Simulation summary

Crystal, Symmetry, Method, Result
half-Heusler VRuSb, -, r2SCAN, distance to the convex hull 14 meV atom⁻¹; cohesive energy of the solid 4.82 eV/atom; ρ 8.39 g/cm³; DFT+SOC formation energy -0.313 eV/atom
Sc3GeSe2, Immm, r2SCAN, electron occupation of the 3d subshell per scandium atom 1.8; DOS-weighted average of E − E_F over occupied Sc 3d states -3.07 eV; electron occupation of the 4s subshell per germanium atom 1.4; DOS-weighted average of E − E_F over occupied Ge 4s states -8.86 eV; electron occupation of the 4p subshell per germanium atom 3.4; DOS-weighted average of E − E_F over occupied Ge 4p states -2.27 eV